Relaxed structures from a DFT study of CH3C(CH2)CH3 adsorbed on Si-terminated tetragonal WSi2(112) precovered with 14.5 Si per nm²

They can include metastable forms and reference structures, such as a clean host or a free molecule. Learned potentials proposed many of the starting structures, and made any amorphous part.

A slab (C4H8Si78W24), relaxed in rev-vdW-DF2 with the first 48 atoms held:
114
Lattice="12.8777 0 0 -3.2607 9.6582 0 0 0 27.5" pbc="T T F"
Si 3.079 3.092 6
Si 9.518 3.092 6
Si -0.154 6.311 6
Si 6.285 6.311 6
Si 3.051 9.531 6
Si 9.49 9.531 6
Si 5.51 2.3 6.67
Si 11.949 2.3 6.67
Si 2.276 5.519 6.67
Si 8.715 5.519 6.67
Si -0.957 8.739 6.67
Si 5.482 8.739 6.67
W 1.479 1.485 7.322
W 7.918 1.485 7.322
W 4.685 4.705 7.322
W 11.124 4.705 7.322
W 1.451 7.924 7.322
W 7.89 7.924 7.322
Si 3.887 0.671 7.973
Si 10.326 0.671 7.973
Si 0.654 3.89 7.973
Si 7.093 3.89 7.973
Si 3.86 7.109 7.973
Si 10.299 7.109 7.973
Si 3.085 3.098 8.643
Si 9.524 3.098 8.643
Si -0.148 6.317 8.643
Si 6.29 6.317 8.643
Si 3.057 9.537 8.643
Si 9.496 9.537 8.643
W 5.493 2.283 9.294
W 11.932 2.283 9.294
W 2.26 5.503 9.294
W 8.699 5.503 9.294
W -0.973 8.722 9.294
W 5.465 8.722 9.294
Si 1.462 1.468 9.946
Si 7.901 1.468 9.946
Si 4.668 4.688 9.946
Si 11.107 4.688 9.946
Si 1.435 7.907 9.946
Si 7.874 7.907 9.946
Si 3.893 0.676 10.616
Si 10.332 0.676 10.616
Si 0.66 3.896 10.616
Si 7.099 3.896 10.616
Si 3.866 7.115 10.616
Si 10.304 7.115 10.616
W 3.044 9.522 11.243
W 9.483 9.535 11.242
W 3.088 3.089 11.328
W 9.514 3.084 11.271
W -0.161 6.326 11.278
W 6.3 6.313 11.32
Si 5.489 2.255 11.924
Si 11.917 2.277 11.905
Si 2.284 5.501 11.912
Si 8.714 5.51 11.899
Si -1.026 8.748 11.938
Si 5.456 8.713 11.947
Si 7.907 1.442 12.645
Si 1.462 1.477 12.593
Si 1.471 7.969 12.627
Si 7.941 7.996 12.565
Si 4.694 4.683 12.676
Si 11.104 4.694 12.66
W 3.876 0.686 13.239
W 7.136 3.846 13.218
W 0.652 3.934 13.187
W 3.875 7.132 13.208
W 10.329 0.682 13.258
W 10.33 7.105 13.273
Si 9.557 3.147 13.838
Si -0.189 6.281 13.819
Si 6.305 6.16 13.926
Si 2.956 3.107 14.011
Si -0.515 1.915 14.385
Si 2.777 9.258 14.404
Si 5.732 2.089 14.483
Si 8.69 5.563 14.499
Si 2.09 5.843 14.538
Si -0.871 8.657 14.547
Si 5.224 9.113 14.524
Si 8.782 8.742 14.781
Si 2.82 1.242 15.592
Si 9.763 1.583 15.713
Si -0.4 4.144 15.656
Si 4.697 6.502 15.655
Si 7.812 3.311 15.797
Si -2.035 6.035 15.837
Si 3.918 4.194 15.985
Si 7.293 7.143 16.025
Si 0.487 0.656 16.057
Si 5.588 2.706 16.822
Si 1.709 4.691 16.792
Si 1.455 6.958 16.761
Si -0.719 7.838 16.815
Si 2.79 8.828 16.763
Si 8.697 5.346 16.931
Si 5.278 8.597 16.899
Si 11.769 2.243 17.003
Si 4.376 0.736 17.35
H -2.87 9.433 18.535
C -0.827 8.608 18.646
C 3.157 0.331 18.783
H 2.41 1.145 18.759
H 10.083 7.734 19.06
C -2.284 8.709 19.122
H -0.523 6.563 19.42
H 0.971 7.534 19.354
C -0.113 7.579 19.544
H 3.655 0.388 19.767
H -2.307 9.04 20.175
H -0.251 7.868 20.602

A slab (C4H8Si78W24), relaxed in rev-vdW-DF2 with the first 48 atoms held:
114
Lattice="12.8777 0 0 -3.2607 9.6582 0 0 0 27.5" pbc="T T F"
Si 3.079 3.092 6
Si 9.518 3.092 6
Si -0.154 6.311 6
Si 6.285 6.311 6
Si 3.051 9.531 6
Si 9.49 9.531 6
Si 5.51 2.3 6.67
Si 11.949 2.3 6.67
Si 2.276 5.519 6.67
Si 8.715 5.519 6.67
Si -0.957 8.739 6.67
Si 5.482 8.739 6.67
W 1.479 1.485 7.322
W 7.918 1.485 7.322
W 4.685 4.705 7.322
W 11.124 4.705 7.322
W 1.451 7.924 7.322
W 7.89 7.924 7.322
Si 3.887 0.671 7.973
Si 10.326 0.671 7.973
Si 0.654 3.89 7.973
Si 7.093 3.89 7.973
Si 3.86 7.109 7.973
Si 10.299 7.109 7.973
Si 3.085 3.098 8.643
Si 9.524 3.098 8.643
Si -0.148 6.317 8.643
Si 6.29 6.317 8.643
Si 3.057 9.537 8.643
Si 9.496 9.537 8.643
W 5.493 2.283 9.294
W 11.932 2.283 9.294
W 2.26 5.503 9.294
W 8.699 5.503 9.294
W -0.973 8.722 9.294
W 5.465 8.722 9.294
Si 1.462 1.468 9.946
Si 7.901 1.468 9.946
Si 4.668 4.688 9.946
Si 11.107 4.688 9.946
Si 1.435 7.907 9.946
Si 7.874 7.907 9.946
Si 3.893 0.676 10.616
Si 10.332 0.676 10.616
Si 0.66 3.896 10.616
Si 7.099 3.896 10.616
Si 3.866 7.115 10.616
Si 10.304 7.115 10.616
W 3.043 9.521 11.244
W 9.483 9.535 11.242
W 3.09 3.088 11.329
W 9.512 3.086 11.269
W -0.161 6.326 11.278
W 6.3 6.313 11.317
Si 5.489 2.257 11.921
Si 11.918 2.281 11.904
Si 2.286 5.495 11.916
Si 8.714 5.51 11.901
Si -1.028 8.749 11.942
Si 5.462 8.713 11.924
Si 7.902 1.445 12.649
Si 1.458 1.476 12.6
Si 1.466 7.966 12.621
Si 7.942 7.998 12.574
Si 4.697 4.684 12.677
Si 11.099 4.69 12.668
W 3.879 0.685 13.241
W 0.655 3.938 13.188
W 7.136 3.85 13.217
W 3.882 7.129 13.202
W 10.325 0.693 13.252
W 10.329 7.108 13.28
Si -0.19 6.278 13.814
Si 9.562 3.123 13.856
Si 6.317 6.175 13.923
Si 2.951 3.088 14.015
Si -0.53 1.925 14.384
Si 5.218 9.089 14.444
Si 2.783 9.269 14.368
Si 5.725 2.111 14.479
Si 8.707 5.538 14.493
Si 2.084 5.877 14.545
Si -0.852 8.645 14.558
Si 8.769 8.744 14.796
Si 2.819 1.222 15.609
Si 4.687 6.504 15.646
Si -0.432 4.15 15.652
Si 9.705 1.476 15.787
Si 7.824 3.307 15.811
Si -2.031 6.068 15.844
Si 3.919 4.179 15.966
Si 7.245 7.176 16.042
Si 0.467 0.673 16.054
Si 2.886 8.84 16.731
Si 5.606 2.721 16.823
Si 1.712 4.682 16.753
Si -0.619 7.811 16.8
Si 5.388 8.821 16.826
Si 8.687 5.379 16.92
Si 1.56 6.956 16.889
Si 11.74 2.242 16.996
Si 4.441 0.732 17.327
H -1.927 9.263 18.347
C -0.931 8.795 18.433
H 2.003 1.916 18.675
C 3.383 0.213 18.877
H -1.025 8.031 19.228
C 2.655 1.449 19.431
H 1.55 8.371 19.614
H 3.371 2.211 19.78
C 1.047 9.29 19.955
H 5.088 0.35 20.25
H 2.018 1.162 20.286
H 0.46 9.038 20.857

A slab (C4H8Si78W24), relaxed in rev-vdW-DF2 with the first 48 atoms held:
114
Lattice="12.8777 0 0 -3.2607 9.6582 0 0 0 27.5" pbc="T T F"
Si 3.079 3.092 6
Si 9.518 3.092 6
Si -0.154 6.311 6
Si 6.285 6.311 6
Si 3.051 9.531 6
Si 9.49 9.531 6
Si 5.51 2.3 6.67
Si 11.949 2.3 6.67
Si 2.276 5.519 6.67
Si 8.715 5.519 6.67
Si -0.957 8.739 6.67
Si 5.482 8.739 6.67
W 1.479 1.485 7.322
W 7.918 1.485 7.322
W 4.685 4.705 7.322
W 11.124 4.705 7.322
W 1.451 7.924 7.322
W 7.89 7.924 7.322
Si 3.887 0.671 7.973
Si 10.326 0.671 7.973
Si 0.654 3.89 7.973
Si 7.093 3.89 7.973
Si 3.86 7.109 7.973
Si 10.299 7.109 7.973
Si 3.085 3.098 8.643
Si 9.524 3.098 8.643
Si -0.148 6.317 8.643
Si 6.29 6.317 8.643
Si 3.057 9.537 8.643
Si 9.496 9.537 8.643
W 5.493 2.283 9.294
W 11.932 2.283 9.294
W 2.26 5.503 9.294
W 8.699 5.503 9.294
W -0.973 8.722 9.294
W 5.465 8.722 9.294
Si 1.462 1.468 9.946
Si 7.901 1.468 9.946
Si 4.668 4.688 9.946
Si 11.107 4.688 9.946
Si 1.435 7.907 9.946
Si 7.874 7.907 9.946
Si 3.893 0.676 10.616
Si 10.332 0.676 10.616
Si 0.66 3.896 10.616
Si 7.099 3.896 10.616
Si 3.866 7.115 10.616
Si 10.304 7.115 10.616
W 9.49 9.532 11.221
W 3.072 3.083 11.337
W 9.513 3.081 11.253
W -0.159 6.325 11.27
W 6.296 6.321 11.334
W 3.055 9.529 11.334
Si 5.502 2.265 11.917
Si 11.924 2.262 11.917
Si 2.261 5.496 11.914
Si 8.709 5.526 11.871
Si -1.024 8.76 11.932
Si 5.478 8.709 12.008
Si 1.457 1.459 12.61
Si 4.679 4.713 12.647
Si 11.1 4.675 12.609
Si 7.941 7.985 12.56
Si 7.93 1.48 12.662
Si 1.426 7.935 12.704
W 10.381 0.681 13.241
W 0.627 3.905 13.178
W 7.138 3.903 13.194
W 3.843 7.091 13.222
W 10.336 7.089 13.201
W 3.904 0.716 13.299
Si 9.566 3.161 13.809
Si -0.227 6.242 13.818
Si 6.215 6.25 13.965
Si 3.061 9.444 13.964
Si 2.91 3.204 14.136
Si 8.761 5.486 14.443
Si -0.467 1.821 14.455
Si 5.345 2.737 14.481
Si 2.034 5.752 14.509
Si -0.78 8.562 14.511
Si 8.948 8.801 14.669
Si 5.325 9.395 14.805
Si 2.648 1.284 15.594
Si -0.427 4.154 15.642
Si 9.768 1.736 15.699
Si 7.715 3.362 15.749
Si 10.813 5.987 15.763
Si 3.964 6.696 15.826
Si 7.609 7.213 15.892
Si 4.871 0.593 16.06
Si 0.582 0.333 16.377
Si 3.612 4.292 16.378
Si 5.627 8.012 16.723
Si 1.376 5.256 16.781
Si -1.042 7.92 16.789
Si 11.851 2.168 16.94
Si 5.573 2.748 16.915
Si 8.731 5.328 16.902
Si 2.5 8.249 17.171
H 7.126 0.516 18.028
Si 0.728 7.088 18.244
C 3.748 9.132 18.378
C 5.143 8.486 18.517
H 9.473 0.739 18.637
H 4.33 6.466 18.879
C 6.13 9.447 19.188
C 5.054 7.175 19.317
H 7.139 9.009 19.263
H 6.029 6.666 19.383
H 3.263 9.188 19.373
H 9.048 0.024 20.211
H 4.715 7.396 20.345

A slab (Si78W24), relaxed in rev-vdW-DF2 with the first 48 atoms held:
102
Lattice="12.8777 0 0 -3.2607 9.6582 0 0 0 27.5" pbc="T T F"
Si 3.079 3.092 6
Si 9.518 3.092 6
Si -0.154 6.311 6
Si 6.285 6.311 6
Si 3.051 9.531 6
Si 9.49 9.531 6
Si 5.51 2.3 6.67
Si 11.949 2.3 6.67
Si 2.276 5.519 6.67
Si 8.715 5.519 6.67
Si -0.957 8.739 6.67
Si 5.482 8.739 6.67
W 1.479 1.485 7.322
W 7.918 1.485 7.322
W 4.685 4.705 7.322
W 11.124 4.705 7.322
W 1.451 7.924 7.322
W 7.89 7.924 7.322
Si 3.887 0.671 7.973
Si 10.326 0.671 7.973
Si 0.654 3.89 7.973
Si 7.093 3.89 7.973
Si 3.86 7.109 7.973
Si 10.299 7.109 7.973
Si 3.085 3.098 8.643
Si 9.524 3.098 8.643
Si -0.148 6.317 8.643
Si 6.29 6.317 8.643
Si 3.057 9.537 8.643
Si 9.496 9.537 8.643
W 5.493 2.283 9.294
W 11.932 2.283 9.294
W 2.26 5.503 9.294
W 8.699 5.503 9.294
W -0.973 8.722 9.294
W 5.465 8.722 9.294
Si 1.462 1.468 9.946
Si 7.901 1.468 9.946
Si 4.668 4.688 9.946
Si 11.107 4.688 9.946
Si 1.435 7.907 9.946
Si 7.874 7.907 9.946
Si 3.893 0.676 10.616
Si 10.332 0.676 10.616
Si 0.66 3.896 10.616
Si 7.099 3.896 10.616
Si 3.866 7.115 10.616
Si 10.304 7.115 10.616
W 9.483 9.533 11.237
W 3.083 3.091 11.341
W 9.521 3.081 11.269
W -0.158 6.323 11.264
W 6.294 6.318 11.317
W 3.043 9.527 11.254
Si 5.492 2.271 11.913
Si 11.927 2.267 11.925
Si 2.277 5.502 11.92
Si 8.719 5.513 11.89
Si -1.029 8.755 11.938
Si 5.457 8.719 11.958
Si 1.461 1.462 12.634
Si 11.118 4.691 12.637
Si 1.461 7.969 12.622
Si 7.941 7.991 12.567
Si 7.909 1.447 12.661
Si 4.687 4.686 12.686
W 3.885 0.706 13.229
W 0.656 3.922 13.197
W 7.15 3.867 13.208
W 3.86 7.149 13.205
W 10.337 7.103 13.233
W 10.343 0.678 13.266
Si 9.557 3.171 13.818
Si -0.191 6.268 13.8
Si 6.295 6.17 13.92
Si 2.956 3.11 14.068
Si -0.461 1.84 14.442
Si 5.733 2.107 14.427
Si 2.777 9.283 14.389
Si 8.684 5.605 14.493
Si 2.103 5.839 14.549
Si -0.727 8.585 14.535
Si 5.223 9.132 14.566
Si 8.842 8.79 14.754
Si 4.677 6.513 15.635
Si 2.925 1.202 15.691
Si 9.848 1.685 15.67
Si -0.341 4.162 15.674
Si 7.811 3.352 15.802
Si -2.034 6.034 15.78
Si 3.911 4.237 16.048
Si 7.291 7.17 16.013
Si 0.607 0.523 16.226
Si 5.609 2.684 16.74
Si 1.694 4.925 16.801
Si 2.687 8.964 16.774
Si 8.707 5.37 16.919
Si 1.2 7.194 16.861
Si -1.068 8.005 16.858
Si 5.159 8.527 16.932
Si 11.863 2.209 16.975
Si 4.383 0.885 17.674
